HSE06 (relaxed in HSE06) gives a-In-Zn-O (In:Zn = 1:2) containing an H_i defect (156-atom cell, configuration 7) (remark: a learned potential made the glass; not checked against measurements; the RPA puts such levels lower in energy; corrected for the glass's own relaxation) a transition level below conduction band (+1/-1, between each charge's most stable site, counting only the hydride at -1) of -1.00 eV and a transition level below conduction band (+1/-1, between each charge's most stable site) of -0.63 eV.

optB88-vdW//rev-vdW-DF2 gives the elementary step Rh(C2H5)(PF3)2* + * → Rh(C2H4)(PF3)2* + H* on Rh(111) (remark: the same calculation in rev-vdW-DF2 missed its lab check) an activation barrier from the adsorbed reactant of 0.68 eV.

r2SCAN+rVV10 predicts that strontium substituting for lead at the 180-degree domain wall on (100) in tetragonal PbTiO3 (epitaxially strained to SrTiO3 (a and b fixed), charge state q = 0, defect at fractional coordinates (0, 0, 0) of the non-polar parent cell, one defect per 65 Å² of wall) has a shortest bond of Sr (at its best place at the wall) of 2.68 Å, a Bader charge of Sr (at its best place at the wall) of 1.64 e, a shortest bond of Sr (in its preferred domain) of 2.63 Å and a Bader charge of Sr (in its preferred domain) of 1.64 e.

r2SCAN+rVV10 predicts that the reaction Ge2H6(g) → GeH3* + GeH3* (dissociative adsorption; GeH3 goes to the Si atom and GeH3 to the Ge atom) at two bonded surface atoms (bare Si and bare Ge) on H-covered Si(110) surface, apart from the reacting sites (cell cross-section 1.25 nm² parallel to the surface) has a zero-point correction to the activation barrier (from the adsorbed state) of -0.06 eV, a zero-point correction to the transition-state energy (relative to the separated reactants) of -0.04 eV and a zero-point correction to the adsorption energy before reaction of 0.01 eV.